Calculations on the (10-14) surface of TlS in R-3m with r2SCAN yield an adsorption energy of the undissociated H₂O molecule with the r²SCAN meta-GGA of -0.40 eV.
Calculations on CoIr (0001) in P-6m2 with r2SCAN yield an adsorption energy of the undissociated H₂O molecule with the r²SCAN meta-GGA of -0.44 eV.
Calculations on CaScSb (001) in I4/mmm with r2SCAN yield an adsorption energy of the undissociated H₂O molecule with the r²SCAN meta-GGA of -0.76 eV.
With r2SCAN, we obtain for BiIn₂Te₃ (010) in Immm an adsorption energy of the undissociated H₂O molecule with the r²SCAN meta-GGA of -0.37 eV.
Calculations on the (10-1) surface of Y2GaSn in P21/m with r2SCAN yield an adsorption energy of the undissociated H₂O molecule with the r²SCAN meta-GGA of -0.89 eV.
Calculations on WCo₃ (0001) in P-6m2 with r2SCAN yield an adsorption energy of the undissociated H₂O molecule with the r²SCAN meta-GGA of -0.49 eV.
With r2SCAN, we obtain for MnZn (110) in Fd-3m an adsorption energy of the undissociated H₂O molecule with the r²SCAN meta-GGA of -0.46 eV.
With r2SCAN, we obtain for the (110) surface of Ta8Sn in I4/mmm an adsorption energy of the undissociated H₂O molecule with the r²SCAN meta-GGA of -0.71 eV.
With r2SCAN, we obtain for the (100) surface of SnGe in F-43m an adsorption energy of the undissociated H₂O molecule with the r²SCAN meta-GGA of -0.51 eV.
Calculations on NiBe₃ (110) in I4/mmm with r2SCAN yield an adsorption energy of the undissociated H₂O molecule with the r²SCAN meta-GGA of -0.74 eV.
Calculations on HfRe₂ (0001) in P6₃/mmc with r2SCAN yield an adsorption energy of the undissociated H₂O molecule with the r²SCAN meta-GGA of -1.27 eV.
Calculations on La₃Ru₈B₆ (010) in Fmmm with r2SCAN yield an adsorption energy of the undissociated H₂O molecule with the r²SCAN meta-GGA of -0.95 eV.
Calculations on the (100) surface of Al3SeS3 in I-43m with r2SCAN yield an adsorption energy of the undissociated H₂O molecule with the r²SCAN meta-GGA of -0.70 eV.
Calculations on Y₅AsTe₄ (10-110) in R-3m with r2SCAN yield an adsorption energy of the undissociated H₂O molecule with the r²SCAN meta-GGA of -0.87 eV.
Calculations on TiCoSi (11-21) in P-62m with r2SCAN yield an adsorption energy of the undissociated H₂O molecule with the r²SCAN meta-GGA of -1.08 eV.
Calculations on Ni₃PdSn₄ (001) in P2₁/m with r2SCAN yield an adsorption energy of the undissociated H₂O molecule with the r²SCAN meta-GGA of -0.30 eV.
Calculations on the (001) surface of Ni5Pd7 in C2/m with r2SCAN yield an adsorption energy of the undissociated H₂O molecule with the r²SCAN meta-GGA of -0.53 eV.
Calculations on Y₂Cu₂Zn (011) in Immm with r2SCAN yield an adsorption energy of the undissociated H₂O molecule with the r²SCAN meta-GGA of -0.95 eV.
Calculations on Nb₃B₂ (201) in P4/mbm with r2SCAN yield an adsorption energy of the undissociated H₂O molecule with the r²SCAN meta-GGA of -0.97 eV.
With r2SCAN, we obtain for Zr₂Ti₂C₃ (101) in C2/m an adsorption energy of the undissociated H₂O molecule with the r²SCAN meta-GGA of -0.90 eV.
With r2SCAN, we obtain for TaFeB₃ (131) in Cmcm an adsorption energy of the undissociated H₂O molecule with the r²SCAN meta-GGA of -0.87 eV.
With r2SCAN, we obtain for CaLa₂Sb₂ (100) in P4/mbm an adsorption energy of the undissociated H₂O molecule with the r²SCAN meta-GGA of -0.87 eV.
With r2SCAN, we obtain for TaNb₂Mo₂ (010) in Cmcm an adsorption energy of the undissociated H₂O molecule with the r²SCAN meta-GGA of -0.61 eV.
With r2SCAN, we obtain for the (112) surface of Pt2PdSi in Cmcm an adsorption energy of the undissociated H₂O molecule with the r²SCAN meta-GGA of -0.44 eV.
With r2SCAN, we obtain for the (112) surface of BaCdSn3 in I4mm an adsorption energy of the undissociated H₂O molecule with the r²SCAN meta-GGA of -0.65 eV.
With r2SCAN, we obtain for the (131) surface of NbFeB3 in Cmcm an adsorption energy of the undissociated H₂O molecule with the r²SCAN meta-GGA of -0.80 eV.
Calculations on Gd₃Au₂In₃ (11-21) in P-62m with r2SCAN yield an adsorption energy of the undissociated H₂O molecule with the r²SCAN meta-GGA of -0.91 eV.
Calculations on La₄InTe₃ (001) in I4/mmm with r2SCAN yield an adsorption energy of the undissociated H₂O molecule with the r²SCAN meta-GGA of -0.76 eV.
With r2SCAN, we obtain for Co₂ZnSi (110) in Fm-3m an adsorption energy of the undissociated H₂O molecule with the r²SCAN meta-GGA of -0.32 eV.
Calculations on the (103) surface of BaAuGa2Ge in I4mm with r2SCAN yield an adsorption energy of the undissociated H₂O molecule with the r²SCAN meta-GGA of -0.73 eV.
Calculations on the (115) surface of Pd15AgSn4 in P4/mmm with r2SCAN yield an adsorption energy of the undissociated H₂O molecule with the r²SCAN meta-GGA of -0.38 eV.
Calculations on CuGe₂As₃ (101) in Cc with r2SCAN yield an adsorption energy of the undissociated H₂O molecule with the r²SCAN meta-GGA of -0.67 eV.